DFT results

1. In-site Al near the a-Al2O3/a-In3GaZn2O8 interface, 2.3 Å deep in the a-In3GaZn2O8 layer measured from interface 1, bonded to 5 O: HSE (remark: one site in one model; a metastable level; the glass itself may hold the carrier; this method missed its lab check; includes rebonding) energy of the vertical +1 → 0 charge transition level measured from the valence band edge of amorphous In3GaZn2O8 2.16 eV, E(q = 0, geometry of q = +1) − E(q = 0, relaxed geometry) 1.27 eV, configuration-coordinate difference ΔQ between the +1 and 0 charge states 9.1 amu^½ Å